First-principles data

DFT (r2SCAN) run on Zr5Ge4 (P21/c, monoclinic), treated as non-magnetic finished: V/N = 19.3 Å^3/atom
DFT (r2SCAN) run on SrMg2F6 (P-31m, trigonal) finished: V/N = 13.6 Å^3/atom